[SOGGA] Nb3V4Sn2 (space group P-3m1), neutral Sn-on-Nb antisite (next to 6 Sn and 8 V), 36-atom cell, from the pure elements (remark: doubtful: it includes the strain energy of another functional's geometry): E_f = -0.25 eV
[r²SCAN] Al2AgLiSe4 (space group I-42m), neutral point defect V(Al), 40-atom cell, chemical potentials of the pure elements: E_f = 5.24 eV
[optPBE-vdW] Fe2Al3Si (space group Fd-3m): formation energy = -0.38 eV atom⁻¹
[vdW-DF-cx] Ba2MgSbO6 (space group Fm-3m), P substituting for Sb, 1 in 4 (remark: doubtful: the average over energy may be far from the value at the Fermi level itself, and can even change the other way): near-Fermi-level density of states (DOS, window half-width ≈ 0.4 eV) = 0.551 states/eV per atom
[HISS+SOC] Ta2VC2 (space group R-3m), (11-20) surface, 4.6 Å film (remark: doubtful: it includes the strain energy of another functional's geometry): surface energy per unit area = 3.77 J/m²
[GGA-PBEsol] IrNb2Si2 (space group P4/mbm), (100)-oriented surface, thickness t = 12.2 Å: surface energy per unit area = 2.65 J/m²
[PET-OMat-S (machine-learned potential)] CoAuO2 (space group R-3m), (11-20)-oriented surface, thickness t = 4.3 Å: surface energy per unit area = 1.03 J/m²
[GGA-PBEsol] VNb2TaO8 (space group Imm2) (remark: not the ground state; doubtful): wavenumber of the lowest-lying optical phonon at the Brillouin zone centre (negative if imaginary) = 97.86 cm^-1